Calculated properties

| Crystal | Symmetry | Theory | Result |
|---|---|---|---|
| Eu₂Sr₂P₂O | I4/mmm | r2SCAN+rVV10 | Vzz(Sr) -4.22 ×10²¹ V/m²; quadrupole asymmetry parameter for strontium 0.00; absolute value of the nuclear quadrupole coupling constant of strontium 31.1 MHz; max. NQR freq. (Sr) 5.18 MHz; Vzz(Eu) -27.9 ×10²¹ V/m²; quadrupole asymmetry parameter for europium 0.04 |
| Y6P3TeSe2 | C2/m | r²SCAN | abs. cross section per particle volume (small sphere in water, 400–700 nm) 9.9 μm²/μm³; abs. cross section per particle volume (small sphere in water, 700–1350 nm) 20 μm²/μm³ |
| Sn₂Mg₂Y | P4/mmm | r²SCAN | abs. cross section per particle volume (small sphere in water, 400–700 nm) 17 μm²/μm³; abs. cross section per particle volume (small sphere in water, 700–1350 nm) 5.6 μm²/μm³ |
| CrCsGe₂Br₈ | P3̄ | r2SCAN+U+rVV10 | TC 1.9 K; magnetic transition temperature from mean-field theory (MFT) 2.9 K; asymptotic Curie temperature 2.9 K; total magnon bandwidth W_mag 0.76 meV; spin stiffness D 3.1 meV Å²; exchange stiffness constant Aex 0.01 pJ/m |
| RuGaO₄ | P2₁/c | r²SCAN | average atomic basin volume of gallium from Bader analysis 7.0 Å³; average atomic basin volume of ruthenium from Bader analysis 9.7 Å³; average atomic basin volume of oxygen from Bader analysis 11.3 Å³ |
| Ga₂IrCr | Fm3̄m | r²SCAN | occupation n_4p per Ga atom 2.2; normalized first moment of the occupied Ga 4p projected density of states about EF -4.89 eV |
| GaAu₃Ba₂Sb₄ | P4̄m2 | r2SCAN+rVV10 | bare plasma frequency ωpl 4.67 eV; root-mean-square Fermi velocity 9.33 ×10⁵ m/s; figure of merit ρ0λ 22.1 ×10⁻¹⁶ Ω m²; plasma frequency along the direction where it is lowest 1.43 eV; max. plasma freq. 5.63 eV; best-axis ρλ 15.5 ×10⁻¹⁶ Ω m² |
| CuMnOsO6 | P-31c | r2SCAN+U | Cu-site μ_spin magnitude (incl. SOC) 0.52 Bohr magnetons; Mn-site μ_spin magnitude (incl. SOC) 2.73 Bohr magnetons; Os-site μ_spin magnitude (incl. SOC) 0.72 Bohr magnetons; total ms (with SOC) 3.89 μB per formula unit |
| GaRhRuHf | F4̄3m | r²SCAN | average Hf Bader charge 1.68 e; average Ru Bader charge -0.95 e; average Rh Bader charge -1.05 e; average Ga Bader charge 0.31 e |
| NaUBr6 | C2 | r2SCAN+U | electron m* at 13° relative to [101] 13 m_0; effective electron mass in the b direction 17 m_0; electron m* at 13° relative to [101̄] 24 m_0 |
| PuLaK₂S₄ | P2/m | r2SCAN+rVV10 | effective mass of holes in the b direction 1.8 m_0; effective mass of holes at 2° to the a-axis 6.5 m_0; mh at 2° to the (001) plane normal 38 m_0 |
| Au₂F | C2 | r²SCAN | Vzz(F) 19.0 ×10²¹ V/m²; quadrupole asymmetry parameter for fluorine 0.07 |